Simulation summary

HfZrO4 [Pc], F on O's site next to interstitial H, on the O site with 1 Hf + 2 Zr neighbours at a mean 2.11 Å, net spin 0 μB at charge +2 and 1 μB at charge +1 by HSE06 hybrid DFT (remark: one charge is never the lowest (negative U); the pair isn't bound at some charges; the host also self-traps holes; such energies were too low in their lab check) -> Eem^vert (h⁺ capture, initial q = +1) 4.05 eV
the reactant complex of the gas-phase ligand exchange MoOF4 + Al(C2H5)3 → MoO(C2H5)F3 + Al(C2H5)2F, singlet by ωB97X-D3(BJ) -> distance between the Mo and F atoms whose bond is broken in the reaction 1.90 Å, Mayer bond order of the Mo–F bond broken in the reaction 0.64, distance between the Al and C atoms whose bond is broken in the reaction 1.98 Å, Mayer bond order of the Al–C bond broken in the reaction 0.98, r_Mo–C (bond formed during the reaction) 3.64 Å, Mayer bond order (MBO) of the Mo–C bond created during the reaction 0.00
Pt_6 supported on the 0.5 ML (2×1) phase of O chemisorbed in the threefold hollows of W(110), putative global minimum, unreacted with the surface by DFT (PBEsol) (remark: the same calculation in r2SCAN+rVV10 missed its lab check; a larger cell may hold a lower, longer shape; rests on an intact structure that is metastable against reacting with the surface) -> −E_form per atom of the adsorbed cluster, relative to isolated adatoms (positive = stable) -0.38 eV, energy cost of splitting off one atom as an isolated adatom -0.09 eV, formation energy per metal atom (reference: bulk metal) 0.77 eV, energy required to break up into separate 4- and 2-atom clusters on the surface -1.38 eV, energy required to break up into separate 3- and 3-atom clusters on the surface -3.48 eV
amorphous In-Ga-Zn-O (In:Ga:Zn = 1:1:2), O atom (bonded to 2 Ga and 1 Zn; 2.80 Å from the defect) at an O vacancy holding two H (charge 0; as two H on metals; the missing O was bonded to 1 Ga and 2 Zn; nearest metals Ga at 1.9 Å, Zn at 1.9 Å, Zn at 2.1 Å, Zn at 3.1 Å and Ga at 3.3 Å) by r2SCAN meta-GGA (remark: not checked against measurements; a learned potential made the glass; with the core hole its sign may differ) -> initial-state O 1s core-level binding energy shift relative to the O average in the defect-free film 0.15 eV, initial-state chemical shift of the O 1s XPS binding energy from the same atom's defect-free value -0.18 eV
V_S–2H complex near the a-HfO₂/monolayer MoS₂ interface, d = 1.5 Å from interface 1 into ML MoS₂ by TASK (remark: one site in one model; one charge is only metastable; the passivant doesn't stay bonded at the defect; its depth differs with its charge; the same calculation in HSE06 missed its lab check) -> thermodynamic charge transition level ε(+3/+2) relative to the valence band maximum of monolayer MoS₂ -0.02 eV
threefold-coordinated Ge with two Si and one Ge neighbours and an unpaired dangling bond, near SiO₂ on relaxed Si₀.₂₅Ge₀.₇₅(001), 0.9 Å into the Si0.25Ge0.75 from interface 1, total charge 0, reaction: Ge• + H2O → Ge-OH + H by RPBE (remark: one path at one site in one model; the released atom ends up bonded, not free; the products have a lower arrangement; not checked against measurements) -> formation energy of the final state from the neutral dangling bond and gas-phase H₂O 0.89 eV
amorphous SiO2 with 4.1 OH per nm², band of the C-C stretch of CH3 bonded to C (mixed with the N-C stretch of CH3 bonded to N; the higher in wavenumber of 2 such; one mode per cell) at the reacting site before the step O-H* + O-Hf(NEtMe)3* → (O)2Hf(NEtMe)2* + HNEtMe (earlier: Hf(NEtMe)4 binds at O-H and loses NEtMe as HNEtMe), 1.5 nm² cell by r2SCAN+rVV10 (remark: one small patch, and a learned potential made the glass) -> average length of the bonds undergoing the stretching vibration 1.516 Å, Cartesian harmonic force constant k coupling the two atoms along their bond 19.4 eV/Å², contribution of the assigned motion to the band 42 %
monoclinic ZrO2 [P21/c], Ge on Zr's site next to interstitial O, charge +1, spin 1/2, about C1 symmetry, nucleus: Zr with 8 O at 2.07 to 2.83 Å, 2.21 Å from the atom with the most spin by r2SCAN on HSE06 geometries -> ⁹¹Zr nuclear quadrupole coupling constant (NQCC) 27.5 MHz, site spin magnetisation (Voronoi-cell integration) -0.002 electrons
hydroxylated wurtzite ZnO(0001), with 5.6 bridging OH per nm², C atom (bonded to H and 2 C) of intact adsorbed hexafluoroacetylacetone (enol), coverage 0.92 per nm² by HSE06 ΔSCF on r2SCAN+rVV10 geometries (remark: its lab check passed, but had no case like this; the slab has an unscreened polarization field; the slab's own field lowers the top's lines by roughly 0.2 eV against the substrate's; a bond of the surface opens) -> C 1s core ionization energy (relative to the vacuum level of the surface with no adsorbate, calibrated using one experimental peak) 287.41 eV
loss of one CH₃CH(CH₃)O ligand from adsorbed Ti(CH₃CH(CH₃)O)4 to give adsorbed Ti(CH₃CH(CH₃)O)3 and adsorbed CH₃CH(CH₃)O on Si-terminated TiSi₂(111) in the C54 structure, carrying 7.7 Cl per nm², periodic surface cell of 1.82 square nanometres by rev-vdW-DF2 (remark: this method missed its lab check on clean surfaces' barriers; the surface itself rearranges; the layer rearranges into a higher form than its reference, and a lower one may exist; may include a further rebuilding of the surface; it binds differently on the clean surface) -> ETS(covered) − ETS(clean), both relative to the gas phase 0.58 eV
the reaction Ni(acac)2* → Ni(acac)* + acac* on Al-terminated Ni2Al3(10-11), acac: acetylacetonate by optB88-vdW//rev-vdW-DF2 (remark: the same calculation in rev-vdW-DF2 missed its lab check) -> transition-state energy relative to the adsorbed reactant 0.15 eV, ETS − E(gas-phase reactant) -5.61 eV
amorphous Al₂O₃ capacitor with W(110) electrodes and 6.2 excess O atoms per nm², Al atom (bonded to 3 O at 1.73 to 1.78 Å and 1 N at 1.84 Å; bonded to the added N; 3.0 Å into the amorphous Al2O3 from the electrode's outer plane) at N on O's site (1.2 Å outside the electrode's outer plane) in a stack by r2SCAN ΔSCF (remark: atoms' shifts narrowly missed their lab check; one small model of the interface; the stack has a lower, rebuilt form; the oxide's binding energies are probably too high) -> Al 2p BE (vs. EF, calibrated to one measured line) 74.30 eV
A-type La₂O₃, complex of yttrium incorporated on the lanthanum sublattice and zirconium incorporated on the lanthanum sublattice, ground-state configuration in each charge state by HSE06 hybrid DFT (remark: not checked against measurements) -> lowest diagonal component of the elastic dipole tensor in its principal axes, for charge state -1 and a Fermi level at the valence band edge (positive if it swells the crystal) -10.4 eV, middle of the three eigenvalues of the elastic dipole P, charge state q = -1, Fermi level pinned at the VBM, P > 0 for expansion -3.1 eV, elastic dipole tensor, max. principal value (q = -1, EF at VBM, > 0 for expansion) -1.6 eV
cubic BN [F4̄3m, No. 216], cleavage along the (111) plane, split across an interplanar gap of 1.56 Å, exposing boron on one face and nitrogen on the opposite face by r2SCAN meta-GGA -> rigid-body separation energy E_sep at a crack opening of 1.05 Å 8.656 J m-2, rigid-body separation energy E_sep at a crack opening of 1.4 Å 10.563 J m-2, rigid-body separation energy E_sep at a crack opening of 1.9 Å 11.970 J m-2, rigid-body separation energy E_sep at a crack opening of 2.6 Å 12.854 J m-2, rigid-body separation energy E_sep at a crack opening of 3.6 Å 13.136 J m-2
the gas-phase ligand exchange WH(O)F3 + AlH3 → WH2(O)F2 + AlH2F by ωB97X-D3(BJ) -> W-H distance (new bond, first product) 1.69 Å, Mayer bond order of the new W-H bond in the first product 0.95, W Hirshfeld charge (first product) 0.80 e, Al–F internuclear separation for the new bond in the second-listed product 1.66 Å, Mayer bond order (MBO) of the newly formed Al–F bond in the second product 1.08, Hirshfeld atomic charge of Al in the second reaction product 0.61 e
isolated Mo adatom at the A-type step (square microfacet) of Pd(111) by DFT (PBEsol) (remark: the same calculation in r2SCAN+rVV10 missed its lab check on barriers; the adatom is metastable, as it's lower once it enters or rearranges the surface; functionals disagree on its spin) -> hopping activation energy on the upper side of the step, on the terrace 0.058 eV, energy barrier for hops parallel to the step, at its lower edge 0.883 eV, hopping barrier for interlayer transport down the step, measured from the upper-edge site 1.259 eV, Ehrlich–Schwoebel barrier for hopping (step-descent saddle energy minus terrace saddle energy) 1.202 eV, Eex for descent of the step (from the upper edge) 0.296 eV, Schwoebel barrier for exchange at the step edge (descent saddle less terrace saddle) 0.239 eV